With vdW-DF3-opt2, we obtain for Mg8Sb3AsN2 (space group Amm2) (remark: doubtful: it includes the strain energy of another functional's geometry) an energy of mixing ΔE_mix (reference states: Mg4Sb2N and Mg4As2N, both in space group I4/mmm) of 10.05 meV/atom.